## RuO4 adsorbed on the bare (100) facet of Cu, coverage 0.99 per nm², intact
r2SCAN+rVV10 results
shortest bond length between an O atom of the adsorbate and an Cu atom of the surface: 1.92 angstrom
largest change in Ru-O bond length on adsorption: 0.264 angstrom